Computed values

GeSi$_2$ in P$\bar{3}$m1, #164 / PBEsol / refractive index √ε$_∞$ (PBEsol): 3.93 / minimum phonon energy ħω at q = k$_{CBM}$ − k$_{VBM}$: 10.0 meV
AlGeAs in Imm2 / PBEsol / refractive index √ε$_∞$ (PBEsol): 3.73 / minimum phonon energy ħω at q = k$_{CBM}$ − k$_{VBM}$: 6.7 meV